Computed values

Calculations on a (11-20)-oriented CsTiO6I surface (P312) (thickness t = 10.4 Å) with HSE yield a mean NN distance of 1.958 Å, a height difference between the highest and lowest nuclei in the film of 10.30 Å and a shortest nearest-neighbor distance of 1.625 Å.

With r²SCAN, we obtain for the (11-20) surface of Nb4AgSnC2 (P-6m2) (4.8 Å film) a mean NN distance of 2.268 Å, a height difference between the highest and lowest nuclei in the film of 4.015 Å and a shortest nearest-neighbor distance of 2.037 Å.

With r²SCAN, we obtain for a (10-10)-oriented Sc6AgTe2 surface (P-62m) (thickness t = 13.5 Å) a mean NN distance of 2.886 Å, a height difference between the highest and lowest nuclei in the film of 11.51 Å and a shortest nearest-neighbor distance of 2.747 Å.

Calculations on a (101)-oriented MoIr3Al2 surface (P4/mmm) (thickness t = 13.8 Å) with r²SCAN yield a mean NN distance of 2.548 Å, a height difference between the highest and lowest nuclei in the film of 12.90 Å and a shortest nearest-neighbor distance of 2.468 Å.

With r²SCAN, we obtain for a (010)-oriented ordered HgSe0.6Te0.4 surface (Imm2) (thickness t = 11.1 Å) a mean NN distance of 2.676 Å, a height difference between the highest and lowest nuclei in the film of 9.331 Å and a shortest nearest-neighbor distance of 2.616 Å.

Calculations on a (110)-oriented Y4RuNi3 surface (P4/mmm) (thickness t = 7.1 Å) with r²SCAN yield a mean NN distance of 2.823 Å, a height difference between the highest and lowest nuclei in the film of 4.895 Å and a shortest nearest-neighbor distance of 2.715 Å.

With r²SCAN, we obtain for the (100) surface of LaPd2SbP (P4/nmm) (6.7 Å film) a mean NN distance of 2.614 Å, a height difference between the highest and lowest nuclei in the film of 4.865 Å and a shortest nearest-neighbor distance of 2.306 Å.

Calculations on a (100)-oriented Hf2Nb3C2N3 surface (C2/m) (thickness t = 18.4 Å) with r²SCAN yield a mean NN distance of 2.141 Å, a height difference between the highest and lowest nuclei in the film of 17.20 Å and a shortest nearest-neighbor distance of 1.957 Å.

Calculations on a (101)-oriented PrAgSb2 surface (P4/nmm) (thickness t = 8.0 Å) with GGA-PBEsol yield a mean NN distance of 2.888 Å, a height difference between the highest and lowest nuclei in the film of 7.462 Å and a shortest nearest-neighbor distance of 2.692 Å.

With r²SCAN, we obtain for the (110) surface of Y3Te2Se (I4/mmm) (8.9 Å film) a mean NN distance of 2.861 Å, a height difference between the highest and lowest nuclei in the film of 6.579 Å and a shortest nearest-neighbor distance of 2.699 Å.

Calculations on a (10-10)-oriented Mg3VRh4 surface (R-3m) (thickness t = 5.0 Å) with r²SCAN yield a mean NN distance of 2.460 Å, a height difference between the highest and lowest nuclei in the film of 4.374 Å and a shortest nearest-neighbor distance of 2.198 Å.

Calculations on the (110) surface of NbRhAl2 (P4/mmm) (6.2 Å film) with r²SCAN yield a mean NN distance of 2.594 Å, a height difference between the highest and lowest nuclei in the film of 4.212 Å and a shortest nearest-neighbor distance of 2.512 Å.